Simulation summary

Hf2GeN [No. 194] by r²SCAN, harmonic => lowest optical phonon at Γ (negative if imaginary) by r2SCAN 63 cm⁻¹, highest phonon at Γ without the LO shift by r2SCAN 526 cm⁻¹, lowest phonon among the waves that double the cell (negative if imaginary) by r2SCAN 40 cm⁻¹, most imaginary phonon (negative, or 0 if there is none) by r2SCAN 0 cm⁻¹, top of the phonon spectrum by r2SCAN 528 cm⁻¹, mean phonon frequency by r2SCAN 227 cm⁻¹
Ni2Si3 [P63/mmc], dilute Pb solute by r2SCAN => heat of solution of Pb 1.66 eV, heat of solution of Pb at saturation 1.66 eV, change of volume by one atom of Pb 12.7 Å³, binding energy of Pb with a vacancy 0.52 eV
Cu2MgSiSe4 [No. 121] by r2SCAN => density 4.69 g/cm³, energy above competing phases 15 meV/atom, cohesive energy 3.68 eV/atom [measured: Cu2MgSiSe4 (phase not stated): density 4.676 g/cm³ (single crystal, orthorhombic, calculated from X-ray cell)]
Y5Ni2Te2 [No. 63], (041) surface, no spin by r2SCAN => surface energy 0.84 J/m2
Zr6Ni2N [No. 12], neutral N-site vacancy (V_N), N-rich by r2SCAN => formation energy 4.33 eV
CuGePS [No. 160] by the study of doping limits (r²SCAN, against HSE06's band edges) => n-type doping limit below the conduction-band bottom -0.282 eV, p-type doping limit above the valence-band top -0.67 eV
Ca2Al2O5 [Ima2] by GW (G0W0@r²SCAN) => theoretical band gap 6.43 eV
Ba4SnS5 [R-3m] by r²SCAN+rVV10 => density 4.44 g/cm³, energy above competing phases 66 meV/atom, cohesive energy 4.79 eV/atom
InSb3Te6 [No. 160] by r²SCAN+rVV10 => volume 32.4 Å³/atom
FeCo3Ni3 [R3m] by r2SCAN => density 8.98 g/cm³, energy above competing phases 85 meV/atom, cohesive energy 4.68 eV/atom, states at Fermi level 0.79 per eV per atom
MnCoGa [No. 107], double counting: fixed, kelvin: 600 by r²SCAN+DMFT at 600 K with a fixed double counting => magnetic ions' share of the states at the poorer edge of the gap by DMFT, taken as 0 if there is no gap or a wide band sets it 0.00 %
TiVO3 [R3c], neutral O vacancy by r²SCAN with the RPA's correction => energy of a vacancy of O with the RPA's correction 6.06 eV
SrAcRh [No. 62] by r2SCAN => magnetic moment 0.00 μB/atom
Cu24SbP7Se16S16 [No. 8] by r²SCANh => theoretical band gap 1.24 eV
Ti5Si3C [P63/mcm], (0001) surface by r2SCAN => work function 3.22 eV
Sr2InGe3 [No. 156] by r2SCAN => shear modulus 26 GPa, Young's modulus 65 GPa